DFT results

Q: What does ωB97M-V/SMD//B3LYP-D4 with no outer waters give for Zn(C<sub>6</sub>H<sub>18</sub>N<sub>4</sub>)(H<sub>2</sub>O)<sub>2</sub>²⁺ (aq) (distorted octahedral, singlet, ligand bound by 4 amine N; ligand, in any protonation state: triethylenetetramine)?
A: The IAO charge on Zn is 1.50 e, the intrinsic atomic orbital charge on the triethylenetetramine ligand is 0.40 e, the mean q<sub>IAO</sub> per H₂O ligand is 0.05 e and the q<sub>IAO</sub>(most positive H) is 0.429 e.

Q: What does ωB97M-V/SMD//B3LYP-D4 with no outer waters give for Zn(C<sub>2</sub>H<sub>8</sub>N<sub>2</sub>)<sub>3</sub>²⁺ (aq) (octahedral, singlet, ligand bound by 6 amine N; ligand, in any protonation state: ethylenediamine)?
A: The IAO charge on Zn is 1.50 e, the mean intrinsic atomic orbital charge per ethylenediamine ligand is 0.17 e and the q<sub>IAO</sub>(most positive H) is 0.322 e.